First-principles data

## β-Ga2O3(100) slab in vacuum (6 cation layers, bulk space group C2/m), indexed on a 12.2 × 3.0 × 5.8 Å cell, 2×1 cell, bare, doped with 2 N for O and 1 O vacancy per 35 Å² cell, dopants in the middle layers
LDA on r²SCAN+rVV10 geometries results
remark: not checked against measurements
nitrogen doping energy ΔE for film + NH3 → doped film + H2O: 2.253 eV per N
absolute change in vacuum-level offset upon doping: 1.20 eV

## a free-standing (0001) film of 6 cation layers cut from hexagonal (P-3m1) La2O3, indexed on a 3.9 × 3.9 × 6.1 Å cell, 2×2 cell, bare, doped with 2 N for O and 1 O vacancy per 53 Å² cell, dopants in the outermost cation layer
r²SCAN on r²SCAN+rVV10 geometries results
remark: not checked against measurements
nitrogen doping energy ΔE for film + NH3 → doped film + H2O: 3.685 eV per N
vacuum-level offset of the doped film minus that of the undoped film (dopant-side face relative to the opposite face): -0.28 eV

## free-standing HfO2 slab (parent phase: monoclinic P21/c, orientation: (-111), cation layers: 6), with 2 H2O taken up on each face, doped with 2 N for O and 1 O vacancy per 44 Å² cell, dopants in the outermost cation layer
one-shot HSE06 on r²SCAN+rVV10 orbitals and geometries results
remark: not checked against measurements
nitrogen doping energy ΔE for film + NH3 → doped film + H2O: 1.057 eV per N

## I41/amd TiO2 (anatase) as a freestanding (101) slab 6 cation layers thick, 2×1 cell, bare, doped with 2 N for O and 1 O vacancy per 39 Å² cell, dopants in the outermost cation layer
one-shot HSE06 on r²SCAN+rVV10 orbitals and geometries results
remark: not checked against measurements
nitrogen doping energy ΔE for film + NH3 → doped film + H2O: 2.357 eV per N

## free-standing (101) slab of tetragonal (P42/nmc) Hf0.5Zr0.5O2 with 6 cation layers, indexed on a 3.6 × 3.6 × 5.2 Å cell, Hf and Zr in alternate planes, bare, doped with 1 N for O and 1 F for O per 45 Å² cell, dopants in the middle layers
r²SCAN+rVV10 results
remark: not checked against measurements; the doped film is only metastable
solution energy of nitrogen for host + HF + NH3 → N-doped host + H2O: 1.959 eV per N
absolute change in vacuum-level offset upon doping: 0.14 eV